DFT (r2SCAN) gives MoN4Ta2W [Amm2] a formation energy from the elements of -0.8 eV atom⁻¹.
DFT (r2SCAN) predicts that Al2GaN4Sc [Cm] has a formation energy from the elements of -1.2 eV atom⁻¹.